Calculated properties

- tetragonal SrTiO3 [I4/mcm], Os on Ti's site, charge 0, spin 1, about C1 symmetry, nucleus: Os with 6 O at 1.93 to 2.00 Å, part of the defect and with the most spin: r²SCAN on HSE06 geometries (remark: some of the distortion may be the host's own) net spin on the atom (in its Voronoi cell) 1.291 electrons
- zirconium monocarbide (ZrC) [#225], migration of the Mo interstitial: r2SCAN meta-GGA (remark: not checked against measurements) migration barrier (in all three dimensions) 1.01 eV, solution energy at the highest saddle (against bulk Mo) 9.32 eV
- regular silicon–nitrogen bond near the interface of Si<sub>3</sub>N<sub>4</sub> on the polar faces of Al<sub>0.25</sub>Ga<sub>0.75</sub>N, 1.1 Å into the amorphous Si3N4 from interface 2, the N face, (000-1), of Al0.25Ga0.75N against Si3N4, total charge 0, reaction: Si-N + HF → Si-F + H-N: r²SCAN+rVV10 (remark: one path at one site in one model; the bonds that change differ from those named; may include a change elsewhere in the stack; not checked against measurements) forward barrier 3.15 eV, reverse barrier 3.44 eV, reaction energy (final less initial state) -0.29 eV
- atomic H adsorbed on Rh(211) precovered with 2.2 (MeCp) per nm², slab area 1.78 × 10⁻¹⁴ cm² per cell: RPBE//rev-vdW-DF2 (remark: the same calculation in rev-vdW-DF2 missed its lab check on clean surfaces) formation energy (against H2(g)) -0.32 eV
- clean diamond C(100)(2×1), symmetric-dimer reconstruction, surface C atom (bonded to 3 C, and to O of the adsorbate; 0.1 Å above the adsorbate-free surface's top heavy atom) beside reacted EtOH (split into C2H5O (on C) and H (on C)), surface coverage 0.99 nm⁻²: r²SCAN on r²SCAN+rVV10 geometries (remark: other products may be lower) Bader charge of C (ground state) 0.60 e, Bader charge of C (with the core hole, counting its charge) -0.42 e
- H-covered (000-1) surface of InN, reaction GaCH3(g) → GaCH3* (adsorption of a growth species), 3/4 ML H, 1.30 nm² supercell: HSE06-D3(BJ)//r²SCAN+rVV10 (remark: not checked against measurements) adsorption energy (negative if bound) -1.63 eV
- iridium (Ir) [#225], randomly distributed substitutional Cu on Ir sites, concentration of 5.8 per 100 host sites: r²SCAN on PBEsol geometries rough share of the projected density of states at the Fermi level (on Ir) 97 %, rough share of the projected density of states at the Fermi level (on Cu) 3 %
- a-In–Ga–Zn–O with cation ratio In:Ga:Zn = 1:1:4, O atom (bonded to 3 Zn; 3.50 Å from the defect) at an O vacancy with one H 2.9 Å away (charge -1; as H on metal; the missing O was bonded to 4 Zn; the metals nearest to the vacant site are Zn at 1.1 Å, Zn at 1.6 Å, Zn at 2.2 Å, Zn at 3.2 Å and Zn at 3.3 Å): LAK on r²SCAN geometries (remark: such values missed their lab check; a learned potential made the glass; metals trap two of the electrons, and in HSE06 such forms are almost never as stable as charge +1; includes a lasting rearrangement of the glass) quadrupole coupling C_Q of ¹⁷O 4.00 MHz